Simulation summary

HSE06@PBE predicts that Cd3SiO5 in P4/nmm has a theoretical band gap of 2.5 eV.
DFT (PBEsol) gives Ni₅Zn₄Ga in P4/m, No. 83 (-3.6% uniaxial strain along [001]) a theoretical band gap of 0.0 eV.
PBE+U gives LiBiMnO₄ in Imma, No. 74 a lattice constant a of 5.951 Å, a lattice constant b of 6.908 Å and a lattice constant c of 9.360 Å.
Stillinger-Weber (force field) gives HgZnSTe in P-4m2 a shear modulus (Hill average) of 22.59 GPa, a Young's modulus (Hill average) of 60.95 GPa, an elastic constant C11 of 99.04 GPa, an elastic constant C12 of 48.13 GPa, an elastic constant C13 of 56.02 GPa and an elastic constant C33 of 86.88 GPa.
vdW-DF-C09 gives In2TeSe in R3m a lowest optical phonon at the zone centre (negative if imaginary) of 36.38 cm⁻¹.
SevenNet-0 (machine-learned potential) gives IrCoAl₂ in Fm3̄m, No. 225 (remark: without LO-TO splitting) a highest zone-center phonon frequency of 276 cm-1.
rev-vdW-DF2 predicts that ordered W₀.₂₅Mo₀.₇₅O₂ in P6̄m2, No. 187 (+1% uniaxial strain along [1-100]) has a mean transverse strain of -0.267 %.
DFT (LDA) predicts that ordered HgS₀.₅Se₀.₅ in Amm2, No. 38 (remark: doubtful: it includes the strain energy of another functional's geometry) has a formation energy of -0.1 eV/atom.